Computed values

AlInP2 (Cm) by PBE+D3 (remark: doubtful: it includes the strain energy of another functional's geometry) -> formation energy referenced to the P63mc phases of InP and AlP 0.362 meV/atom